When K3W2Cl9 (space group #146) is calculated with r2SCAN, the calculated VBM–CBM gap is 1.47 eV.